crystal; space group; system; functional; remark; result
NH2NH adsorbed on Ir(211) precovered with 1.6 (EtCp) per nm²; -; 1.82 nm² cell; RPBE//rev-vdW-DF2; the same calculation in rev-vdW-DF2 missed its lab check on clean surfaces; formation energy (against NH3(g) and H2(g)) 1.22 eV
CF₃/monoclinic HfO₂(-111) adsorption system, bare surface; -; not dissociated, surface concentration 0.76E14 cm-2; r2SCAN+rVV10; not checked against measurements; adsorption energy (negative if bound) -1.30 eV
clean Cu₂O(111); -; "Si atom (in SiH3; bonded to 3 H, and to O and Cu of the surface) of reacted SiH4 (split into SiH3 (on Cu and O) and H (on Cu)), at a coverage of 0.81/nm²"; HSE06 ΔSCF on r2SCAN+rVV10 geometries; "its lab check passed, but had no case like this; another termination may be more stable; the surface is metastable, as it has a lower form; includes a rearrangement of the slab; other products may be lower"; core-level Si 2p3/2 binding energy (from the vacuum level of the adsorbate-free surface, calibrated to one measured line) 106.53 eV
gas-phase oxygen transfer NbCp(CO)3 + N2O → NbOCp(CO)3 + N2; -; -; ωB97X-D3(BJ); -; "Nb-O distance (new bond in the first product) 1.74 Å; Nb-O Mayer bond order (new bond in the first product) 1.98; Hirshfeld charge on the Nb in the first product 0.49 e"
Be-substituted 4H-SiC (P63mc, 2.78% of Si atoms replaced, dopant density 1.3×10²¹ cm⁻³); -; dopants: neutral and periodic, site: hexagonal, neighbors: 4 C, lattice: undoped r2SCAN, site symmetry: 3m, SOC: off; LAK on r2SCAN geometries; "the same calculation in HSE06 missed its lab check; another form is close in energy, and other methods may prefer it"; computed change in the band gap on doping (between the host-like band edges) -0.178 eV
reaction Al(CH₃)₃* → Al(CH₃)₂* + CH₃* on Rh(111) precovered with 1.3 acac per nm²; -; 1.57 nm² cell, acac: acetylacetonate; RPBE//rev-vdW-DF2; "the clean surface's cell may differ in width; the top lies below the separated reactants or products"; energy of the transition state less that on the clean surface, both relative to the gas 0.12 eV
Ni₃Si; Pm-3m; vacancy-mediated migration of magnesium, Ni-site substitutional–vacancy pair, vacancy also on the Ni site; DFT-r2SCAN; "this method missed its lab check; an upper bound"; activation energy of diffusion at a fixed vacancy concentration 1.01 eV
rutile TiO₂; P4₂/mnm; aluminum dopant on a titanium site neighboring an interstitial hydrogen atom, charge 0, atom: Al with 6 O at 1.87 to 1.96 Å, part of the defect; PBEsol ΔSCF on r2SCAN geometries; such values missed their lab check, which had only other elements; core-level Al 2p binding-energy shift (relative to Al on Ti's site at charge -1) 0.04 eV
H/Si(100)-(2×1) with H-Si-Si-H dimers; -; etch step (*Si)2(*SiH)Si• + CF4(g) → (*Si)2(*SiH)SiF + CF3(g) (the dangling bond taking F from CF4), computational cell spanning 1.18 nm² in the surface plane; r2SCAN+rVV10; not checked against measurements; "adsorption energy before reaction (negative if bound) -0.18 eV; reaction energy (from the separated reactants to the separated products) -0.30 eV; reaction energy (from the separated reactants to the adsorbed products, before desorption) -0.44 eV; desorption energy of the gaseous product 0.14 eV"
La-for-Si substitution in the near-interface region of SiO₂ on polar-oriented 4H-SiC; -; 4H-SiC(000-1)/SiO₂, C face, interface 2, 0.9 Å inside the SiC, site coordination 4 C; DFT-r2SCAN; "one site in one model; includes a wider rearrangement of the stack"; "effective correlation energy U (charge +1) 1.25 eV; effective correlation energy U (charge 0) 1.01 eV"
a-InGaZnO (In:Ga:Zn = 1:3:6); -; "O atom (bonded to 2 Ga and 1 Zn; to 1 Ga and 2 Zn without the defect; 2.37 Å from the defect) at an O vacancy (charge +2; the missing O was bonded to 1 Ga and 3 Zn; nearest metals Zn at 1.7 Å, Ga at 2.3 Å, Ga at 2.6 Å, Zn at 2.8 Å and Zn at 2.8 Å)"; DFT-r2SCAN; "not checked against measurements; a learned potential made the glass; includes a lasting rearrangement of the glass; without the cell's charged background, about 0.2 eV higher per unit of positive charge; with the core hole its sign may differ"; "initial-state O 1s binding-energy shift (relative to its element's mean in the defect-free film) -0.46 eV; initial-state O 1s binding-energy shift (relative to the same atom without the defect) -0.03 eV"
uncovered (100) face of copper; -; "band of the skeletal bend at N bonded to two C and two Cu (mixed with the rock of CH3 bonded to N; symmetric Cu-N stretch of N bonded to two C and two Cu; one mode per cell) at the reacting site after the step SiMe3(NMe2) → SiMe3* + NMe2*, cell covering 1.0 square nanometres"; r2SCAN+rVV10; the product may have lower forms; share of the named motion in the band 45 %
H/InN(0001); -; reaction H* + H* → H2(g) (recombinative desorption) at two neighbouring top atoms (In-H and In-H), three-quarters of the surface atoms H-terminated, A = 1.30 nm² per cell; rev-vdW-DF2//r2SCAN+rVV10; not checked against measurements; reaction energy (to the separated products) 0.46 eV
(0001) face of β-Si₃N₄ bearing 6.0 NH₂ and 6.0 NH per 100 Å²; -; reaction N-H* + B(OMe)3 → N-B(OMe)2* + MeOH (first ligand exchange), calculated in a cell of 1.50 square nanometers; rev-vdW-DF2//r2SCAN+rVV10; r2SCAN+rVV10 missed its lab check on barriers; "activation barrier (from the adsorbed state) 1.13 eV; transition-state energy (relative to the separated reactants) 0.62 eV; reverse barrier (from the adsorbed products) 0.83 eV; overall barrier (largest rise from any state to a later one, desorption included) 1.13 eV"
clean InAs(001)-β2(2×4); -; reaction H2O(g) → OH* + H* (dissociative adsorption) at the two atoms of one dimer (bare As and bare As), the dimer is a top one, 2.96 nm² cell; HSE06-D3(BJ)//r2SCAN+rVV10; "r2SCAN+rVV10 missed its lab check on barriers; a higher saddle may lie on the way; the adsorbed state is at another site"; activation barrier (from the adsorbed state) 2.85 eV
gaseous MnCp(CO)(NH3); -; name: ammine(carbonyl)(cyclopentadienyl)manganese; binary-encounter-Bethe (BEB) theory on Hartree-Fock orbitals with an ωB97M-V threshold; "not checked against measurements; a ground state's spin is unsure"; "total electron-impact ionization cross section at 50 eV 18.8 Å²; total electron-impact ionization cross section at 70 eV 20.2 Å²; total electron-impact ionization cross section at 100 eV 20.1 Å²; total electron-impact ionization cross section at 200 eV 16.6 Å²; total electron-impact ionization cross section at 500 eV 10.1 Å²; total electron-impact ionization cross section at 1000 eV 6.25 Å²"